## La₃RuAl₂O₉ (P4/mmm, No. 123)
MACE-MPA-0 (machine-learned potential) results
compression modulus: 204 GPa

## MnCoP (P6̄2m, No. 189)
SevenNet-l3i5 (machine-learned potential) results
compression modulus: 128 GPa

## pirquitasite (AZTS) (I4̄, No. 82)
SevenNet-0 (machine-learned potential) results
compression modulus: 51 GPa

## ordered Sn₀.₅Si₀.₅O₂ (P4̄2₁m, No. 113)
r²SCAN+D3(BJ)-ATM results
compression modulus: 250 GPa

## MgSnS2 (P4/mmm), on the lattice of MgSnSe2
PBEsol results
compression modulus: 37 GPa

## Pb₃Sn₂S₂Se₃ (R3m, No. 160)
PBEsol results
compression modulus: 56 GPa

## GeSnSSe (P4/mmm)
PBE results
compression modulus: 55 GPa

## MgZnHgTe₃ (C222, No. 21)
PET-MAD-S 1.6 (machine-learned potential) results
compression modulus: 41 GPa

## Co3NiGeSi3 (R3)
SevenNet-l3i5 (machine-learned potential) results
compression modulus: 204 GPa

## B₂NP (P6̄m2, No. 187)
rev-vdW-DF2 results
compression modulus: 93 GPa

## YSc2N3 (P4/mmm)
PBEsol results
compression modulus: 193 GPa

## IrWO₅ (Amm2, No. 38)
SevenNet-l3i5 (machine-learned potential) results
compression modulus: 192 GPa

## RhCuAl2 (P4/mmm)
PET-OMAD-S (machine-learned potential) results
compression modulus: 153 GPa

## Fe₃Pt₃Pd₂Ni₄ (Pmm2, No. 25)
PET-OMat-S (machine-learned potential) results
compression modulus: 80 GPa

## ordered RbCl₀.₇₅Br₀.₂₅ (Pmmm, No. 47)
MACE-MPA-0 (machine-learned potential) results
compression modulus: 15 GPa

## HfNb5N6 (C2/m)
SevenNet-0 (machine-learned potential) results
compression modulus: 303 GPa